Simulation summary

formula  space group  case  functional  remark  net spin on the atom (in its Voronoi cell) [electrons]
o-HfO2  Pca21  Ti on the Hf site, charge +1, spin 1/2, about C1 symmetry, nucleus: Ti with 7 O at 1.89 to 2.26 Å, part of the defect, 2.14 Å from the atom with the most spin  r2SCAN on HSE06 geometries  a lower, rearranged state exists; the electron may be partly the host's own  -0.034
4H-SiC  P63mc  Ga-C pair (Ga_Si–C_i), 4H polytype, charge 0, spin 1/2, on the quasi-cubic site of Si, about Cs symmetry, nucleus: Si with 4 C at 1.79 to 1.86 Å, 1.79 Å from the atom with the most spin, mean of 2 alike  DD-PBE0 on HSE06 geometries  -  0.051